First-principles data

According to transition-state theory on rev-vdW-DF2//r2SCAN+rVV10, the reaction [C8H18O3P]* + Mo(CO)6 → [C8H18O3P]Mo(CO)5* + CO at a full inhibitor layer of octylphosphonic acid (bound by OctPO3H2 → PC8H18O3* + ½ H2; 5.0 per nm²) on TiN (100), bare (1.78 nm² cell, gas at 10 Pa) (remark: not checked against measurements; from a constrained structure, not a true saddle; its electronic state is in doubt; with estimated vibrations) has an Arrhenius activation energy at 250 °C, relative to the adsorbed state of 4.06 eV and a decadic logarithm of the rate coefficient in s⁻¹ for reaction out of the adsorbed state at 250 °C of -28.5.

According to transition-state theory on rev-vdW-DF2//r2SCAN+rVV10, the reaction MoO2Cl2 → MoOCl2* + O* at a full inhibitor layer of ethanol (bound by EtOH → C2H5O* + ½ H2; 6.7 per nm²), less one molecule per cell, on bare W(110) surface (1.48 nm² cell, gas at 10 Pa) (remark: not checked against measurements; from a constrained structure, not a true saddle; the adsorbed precursor is ionized, so this holds only at about one per cell; the reference layer relaxed to a lower form; the top may be a constrained point on the way into the layer; the top of the way in, as none of the reaction's own was located; with estimated vibrations) has an Arrhenius activation energy at 400 °C, relative to the adsorbed state of 0.06 eV and a decadic logarithm of the rate coefficient in s⁻¹ for reaction out of the adsorbed state at 400 °C of 11.7.

At the transition-state theory on r2SCAN+rVV10 level, the reaction Ru(EtCp)2 → C14H17Ru* + H* (by C-H scission; Ru(EtCp)2 = bis(ethylcyclopentadienyl)ruthenium) at a full inhibitor layer of bis(dimethylamino)dimethylsilane (bound by SiMe2(NMe2)2 + H* → SiC4H12N* + C2H7N; 2.0 per nm²) on amorphous MoO3 with 4.1 OH per nm² (a model of molybdenum's native oxide) (1.46 nm² cell, gas at 10 Pa) (remark: not checked against measurements; a structure isn't fully relaxed; from a constrained structure, not a true saddle; one patch of a glass that a learned potential made; with estimated vibrations) shows an Arrhenius activation energy at 250 °C, relative to the adsorbed state of 1.84 eV, a log10 of the frequency factor for reaction of the adsorbed molecule in s⁻¹ at 250 °C of 13.6, a decadic logarithm of the rate coefficient in s⁻¹ for reaction out of the adsorbed state at 250 °C of -4.1, a log10(k_rev/s⁻¹) at 250 °C of -0.3 and a log₁₀ of the forward reaction rate per surface site (s⁻¹) at 250 °C, back reaction ignored of -12.0.

According to transition-state theory on rev-vdW-DF2//r2SCAN+rVV10, the reaction Ru(tmm)(CO)3 → Ru(tmm)(CO)2* + CO (Ru(tmm)(CO)3 = tricarbonyl(trimethylenemethane)ruthenium) on Si(100)-(2×1), with one OH and one H on each dimer, and every OH on the same side of the row (1.18 nm² cell, gas at 10 Pa) (remark: this method missed its lab check on sticking probabilities) has an Arrhenius activation energy at 250 °C, relative to the adsorbed state of 1.65 eV, a decadic logarithm of the rate coefficient in s⁻¹ for reaction out of the adsorbed state at 250 °C of -2.9, a log10(k_rev/s⁻¹) at 250 °C of 9.0 and a base-10 logarithm of the reactive sticking coefficient, 250 °C of -16.4.